Calculated properties

## NaPF6 in R-3
DFT-PBEsol results
bulk modulus B: 9 GPa

## FeBr2, sheet, at the lattice parameters of FeCl2
DFT-PBE results
vacuum work function: 4.97 eV

## In2Pd3Ag3Au2 in Pm, Pm ordering, 67% unlike pairs
DFT-PBEsol results
E_f: -0.09 eV/atom

## ordered In0.4Ga0.6P in R3m
DFT (LDA) results
harmonic average of the effective mass of holes over crystal directions: 0.192 m₀

## PtNiGe2 in P21/m, +0.75% biaxial strain in the (001) plane
DFT-PBEsol results
theoretical E_gap: 0.00 eV

## CuBa2O3 in Immm
DFT-PBEsol results
atomic volume: 16.7 Å³ per atom

## In3P2As in Cm
DFT-r2SCAN results
E_f: -0.37 eV/atom

## monoclinic BiBaO3 in C2/m, +2.4% biaxial strain parallel to (010), zero out-of-plane strain
DFT-PBEsol results
theoretical E_gap: 0.00 eV